First-principles data

At the transition-state theory on optB88-vdW//r²SCAN+rVV10 level, the reaction Ru(tmm)(CO)3 → Ru(tmm)(CO)2* + CO (Ru(tmm)(CO)3 = tricarbonyl(trimethylenemethane)ruthenium) on methylated a-SiO₂ representing SiOCH, with surface densities of 2.8 nm⁻² for Si-CH₃ and 1.4 nm⁻² for OH (lateral cell area 1.45 nm², under 10 Pa of gas) (remark: r2SCAN+rVV10 missed its lab check on sticking probabilities; one patch of a glass that a learned potential made; the slab may have a lower form; with estimated vibrations) shows a log10(r_net / s⁻¹) per site at 150 °C, competing reactions neglected of -12.6, a log10(r_net / s⁻¹) per site at 250 °C, competing reactions neglected of -10.3, a log10(r_net / s⁻¹) per site at 350 °C, competing reactions neglected of -8.7 and a log10(r_net / s⁻¹) per site at 450 °C, competing reactions neglected of -7.6.